Simulation summary

Crystal & Case & Functional & Remark & Isotropic component of the aluminum-27 hyperfine interaction [MHz] & Axial part b of the aluminum-27 hyperfine interaction (A∥ = A$_{iso}$ + 2b) [MHz] \\
\hline
AlN & C–Ca complex (C$_{N}$–Ca$_{Al}$), charge -1, spin 1/2, about C3v symmetry, nucleus: Al with 3 N at 1.89 to 1.90 Å and 1 C at 1.92 Å, 1.92 Å from the atom with the most spin, mean of 3 alike & PBEsol on HSE06 geometries & the isotropic part lacks core polarization & -27.4 & 1.11 \\